With optB86b-vdW on r2SCAN geometries, we obtain for a Fe_Ti center in AlNTi2 in No. 194 a magnetic moment on the Fe atom of 2.05 Bohr magnetons.
With HSE06 on r2SCAN geometries, we obtain for an O atom (bonded to 2 Ga and 1 Zn; 2.89 Å from the defect) at interstitial H (charge +1; as a hydroxyl; nearest metals Zn at 2.5 Å, Zn at 2.5 Å, Zn at 2.5 Å, Zn at 2.8 Å and Zn at 2.8 Å) in non-crystalline Ga-Zn oxide of metal composition Ga:Zn = 1:2 (remark: such values missed their lab check; a learned potential made the glass) a nuclear quadrupole coupling constant C_Q of ¹⁷O of 5.83 MHz.
With r2SCAN on HSE06 geometries, we obtain for a nearest-neighbor In_Hf–Cu_i pair in m-hafnium oxide (charge +1, spin 1/2, about C1 symmetry, nucleus: O with 1 Cu at 1.91 Å, 2 Hf at 2.09 to 2.18 Å and 1 In at 2.24 Å, 1.91 Å from the atom with the most spin) an e²qQ/h for ¹⁷O of -3.33 MHz and a ∫(ρ↑ − ρ↓) dV over the atom's Voronoi cell of 0.098 electrons.
With PBE0-D3(BJ)/SMD//B3LYP-D4, we obtain for the aqueous cleavage of the Si-O bond of Si(OSiH3)2(OH)-OSiH3 (a cluster model of SiO2) by NH2O⁻ (3 further explicit waters, etchant at 1 mol/L, associative path) (remark: this method missed its lab check) a ΔG for forming the first intermediate, an adduct, from the separate reactants at 25 °C of -1.8 kJ mol⁻¹.
With RPBE, we obtain for a 6-atom Zn cluster on bare TaC(100) (unreacted with the surface) (remark: the same calculation in r2SCAN+rVV10 missed its lab check; a larger cell may hold a lower, longer shape) an energy of the non-flat (heaped or upright) geometry referenced to the flat-lying geometry of 0.15 eV.
Calculations on a nearest-neighbor Al_La–Y_La pair in hexagonal lanthanum oxide in No. 164 (charge +1, spin 1/2, about C1 symmetry, nucleus: Al with 4 O at 1.80 to 1.81 Å, part of the defect, 3.58 Å from the atom with the most spin) with r2SCAN on HSE06 geometries (remark: a lower, rearranged state exists) yield a ²⁷Al quadrupolar coupling constant of 8.06 MHz and a ∫(ρ↑ − ρ↓) dV over the atom's Voronoi cell of -0.001 electrons.
With r2SCAN+rVV10, we obtain for the band of the skeletal bend at Si bonded to Cl, two O and Si (mixed with the symmetric Si-Cl stretch of Cl bonded to Si; one mode per cell) at the reacting site after the step O-Si(SiCl3)Cl2* + H2O → O-Si(SiCl3)Cl(OH)* + HCl (earlier: Si2Cl6 binds at O-H and loses Cl as HCl; SiCl3 = trichlorosilyl) on amorphous InGaZnO4 with 6.9 OH per nm² (1.2 nm² cell) (remark: not checked against measurements; one small patch, and a learned potential made the glass; the product may have lower forms) an IR intensity per cell with the field normal to the surface of 7.0 km/mol.
Calculations on a Cl atom (in Cl5Si2; bonded to Si; one of 5 alike) of reacted Si2Cl6 (split into Cl5Si2 (on As) and Cl (on Ga)) on pristine In0.5Ga0.5As (110) facet (coverage 0.69 per nm²) with PBEsol ΔSCF on r2SCAN+rVV10 geometries (remark: its lab check passed, but had no case like this; the alloy is an ordered stand-in; other products may be lower) yield a Cl 2p3/2 core-level binding energy (CLBE, from the surface's pre-adsorption vacuum level, aligned to one measured peak) of 205.05 eV.
With transition-state theory on rev-vdW-DF2//r2SCAN+rVV10, we obtain for the reaction O-H* + SiH3(NsBu2) → O-SiH3* + HNsBu2 (first ligand exchange; NsBu2 = di-sec-butylamido) on amorphous SiO2 with 4.1 OH per nm² (1.45 nm² cell) (remark: r2SCAN+rVV10 missed its lab check on barriers; one patch of a glass that a learned potential made; the products lie above the transition state) a log₁₀ of the barrier-crossing rate constant (s⁻¹) from an intermediate at 100 °C of 11.1, a log₁₀ of the barrier-crossing rate constant (s⁻¹) from an intermediate at 200 °C of 11.5, a log₁₀ of the barrier-crossing rate constant (s⁻¹) from an intermediate at 300 °C of 11.7 and a log₁₀ of the barrier-crossing rate constant (s⁻¹) from an intermediate at 400 °C of 11.9.
With GGA-PBEsol, we obtain for a nearest-neighbor N_S–O_S pair in 2H-molybdenum disulfide (2H polytype, at the measured lattice, charge -1, C3v symmetry, local vibrational mode: the highest of 3, shared by the defect's N and O) a harmonic frequency of 683 cm^-1.
Calculations on cleavage along the (001) plane of titanium dioxide in No. 141 (anatase structure, cut between atomic planes 1.58 Å apart, with O outermost on both sides) with HSE06 on r2SCAN geometries (remark: not checked against measurements) yield a work of cleavage into two relaxed (1×1) surfaces of 2.18 J m⁻².
With ωB97M-V/C-PCM//B3LYP-D4, we obtain for the aqueous cleavage of the B-N bond of B(NH2)(OH)-NHB(NH2)2 (a cluster model of boron nitride) by H3PO4 (3 further explicit waters, etchant at 1 mol/L, associative path) (remark: this method missed its lab check) a ΔGRC relative to isolated reactants (T = 25 °C) of 12.5 kJ mol⁻¹, a free energy of TS1 (B–O formation with H transfer) relative to the isolated reactants at 25 °C of 28.5 kJ mol⁻¹, a ΔG for forming the first intermediate, an adduct, from the separate reactants at 25 °C of -15.1 kJ mol⁻¹, a free energy at 25 °C of the second activated complex (2 hydrogen transfers) relative to the sum of the individual reactant free energies of 8.7 kJ mol⁻¹, a second-intermediate free energy referenced to the free reactants (adduct, 25 °C) of -32.5 kJ mol⁻¹ and a free energy of the third transition state (B-N bond breaking) with respect to the isolated reactants at 25 °C of 11.0 kJ mol⁻¹.